perfect crystal of fcc Cu, 0 K tension perpendicular to (771), fixed in-plane lattice, zero shear, smallest oriented cell, no slip possible | r²SCAN | mean lateral stress at the highest normal stress, tension positive: 16.6 GPa